Simulation summary

TlAlIrO₆ in P3̄1c by r2SCAN meta-GGA => E_hull 62 meV/atom, cohesive energy (E_coh) 4.74 eV atom⁻¹, ρ 8.33 g/cm³, formation energy with SOC -1.423 eV atom⁻¹